MVS predicts that F5Li2MoO (space group Cm) has a largest spin moment on one atom of 0.942 μB.